Computed values

1. Cl$_{2}$N$_{2}$TiZr (No. 10): LDA conduction-band effective mass 1.31 m_e
2. BN (boron nitride) (No. 187), two-dimensional (2D) nanosheet, 2 layers thick: GLLB-SC (remark: doubtful) conduction-band effective mass 0.55 m_e
3. AlGaO$_{6}$Sc$_{2}$ (No. 146): rSCAN (remark: doubtful) conduction-band effective mass 2.61 m_e
4. CoIn$_{2}$Li$_{3}$O$_{6}$ (No. 12): PBEsol (remark: doubtful) conduction-band effective mass 2.05 m_e
5. Br$_{2}$NbSSe (No. 12): r2SCAN+D3(BJ) conduction-band effective mass 1.34 m_e
6. ordered Sn$_{0.5}$Si$_{0.5}$O$_{2}$ (No. 22): PBE conduction-band effective mass 0.60 m_e
7. YNbO$_{4}$ (yttrium niobate) (No. 13): RPBE conduction-band effective mass 2.02 m_e
8. ZrPI (P3m1): r2SCAN+rVV10 conduction-band effective mass 0.78 m_e
9. In3AlGa2Se6 (Cm): PBEsol+D3(BJ) (remark: doubtful: it relaxed to a cell whose proportions differ from the given one's by over 8%) conduction-band effective mass 0.23 m_e
10. 2H-molybdenum ditelluride, two-dimensional (2D) nanosheet, layer number N = 1: PBE conduction-band effective mass 0.58 m_e
11. CaMgMoO$_{8}$W (No. 82): RPBE conduction-band effective mass 2.04 m_e
12. B2PN (Cm): r2SCAN (remark: doubtful) conduction-band effective mass 0.55 m_e
13. Br$_{2}$CdCl$_{2}$Zn (No. 8): LDA conduction-band effective mass 0.27 m_e
14. KO$_{3}$RbSn$_{2}$ (No. 166): PBE conduction-band effective mass 0.33 m_e
15. α-quartz silica (No. 154): mBJ conduction-band effective mass 0.57 m_e [expt.: SiO2 (amorphous): electron mass = 0.5 m_e (film, tunnelling effective mass, thermally grown thin oxide, Fowler-Nordheim tunnelling)]
16. MoAsF (R3m): PBE+D3(BJ) conduction-band effective mass 0.84 m_e
17. Bi$_{3}$SbTe$_{6}$ (No. 6), two-dimensional (2D) nanosheet, layer number N = 1: GLLB-SC conduction-band effective mass 0.11 m_e
18. CdMg$_{2}$O$_{4}$Zn (No. 25): PBEsol conduction-band effective mass 0.24 m_e
19. HfZrO4 (Pban): PBE conduction-band effective mass 0.86 m_e
20. MoS$_{4}$Se$_{2}$W$_{2}$, two-dimensional (2D) nanosheet: revTPSS conduction-band effective mass 0.45 m_e
21. HfZr3O8 (I-42m): optB88-vdW conduction-band effective mass 0.82 m_e
22. monoclinic LiCaHSiO4 (P21, monoclinic): PBEsol conduction-band effective mass 0.49 m_e
23. Ga$_{3}$GdO$_{6}$ (No. 146): LDA conduction-band effective mass 0.30 m_e
24. Al$_{2}$As$_{3}$Ga$_{4}$P$_{3}$ (No. 1): PBEsol (remark: doubtful) conduction-band effective mass 0.35 m_e
25. AgP$_{2}$SbSe$_{6}$ (No. 5), two-dimensional (2D) nanosheet, layer number N = 1: r2SCAN+D3(BJ) conduction-band effective mass 0.53 m_e
26. MgZnSe2 (R3m): PBE+D3 conduction-band effective mass 0.13 m_e
27. I$_{6}$PbSn (No. 146): PBE+D3(BJ) conduction-band effective mass 0.89 m_e
28. GeHf$_{2}$N$_{2}$O$_{3}$ (No. 36): PBE conduction-band effective mass 1.23 m_e
29. SnGe2N4 (P21/m): LDA conduction-band effective mass 0.20 m_e
30. C$_{6}$GeSi$_{4}$Sn (No. 8): r2SCAN conduction-band effective mass 0.31 m_e
31. beta-CdH$_{2}$O$_{2}$, two-dimensional (2D) nanosheet, 3 layers thick: LDA conduction-band effective mass 0.30 m_e
32. KLaTi2O6 (I-42m): PBE (remark: doubtful) conduction-band effective mass 1.07 m_e